Simulation summary

| formula | space group | system | functional | remark | first inflection point of the O K-edge with a full core hole [eV] | position of the first O K-edge XANES peak (full core hole) [eV] | O K-edge XAS energy at maximum intensity, E_max (FCH) [eV] |
|---|---|---|---|---|---|---|---|
| Nb4O13Tl4 | F-43m, cubic | element: O, hole: whole | r²SCAN, with a whole hole | may be 1 to 2 eV off in a magnet with no gap | 530.0 | 530.5 | 535.1 |
| quadruple perovskite Cu3Fe4O12Sr | - | element: O, hole: whole | r²SCAN, with a whole hole | may be 1 to 2 eV off in a magnet with no gap | 528.7 | 529.4 | 542.5 |